formula  symmetry  case  functional  remark  result
W3MoGeSi7  Cm, No. 8  (001) biaxial strain, ε = -1.2%  r2SCAN meta-GGA  -  longest Ge bond length in the first coordination shell 2.668 angstrom; lattice strain perpendicular to the (001) planes 0.570 %
FeAu2Ni intermetallic  P4/mmm, No. 123  -  PET-OMat-S (machine-learned potential)  not the ground state  volume per atom 14.8 A^3/atom
Ta3Sn  Pm-3n  -  r2SCAN meta-GGA  -  average DOS within approximately ±0.2 eV of the Fermi level 1.086 states/eV per atom
Ru2PtNi intermetallic  P4/mmm, No. 123  -1.2% uniaxial deformation along [100]  DFT (PBEsol)  -  average DOS within approximately ±0.2 eV of the Fermi level 1.680 states/eV per atom; average Fermi velocity 2.986 10⁵ m/s; energy relative to the unstrained structure 1.963 meV/atom; σ (uniaxial, tension positive) -3.615 GPa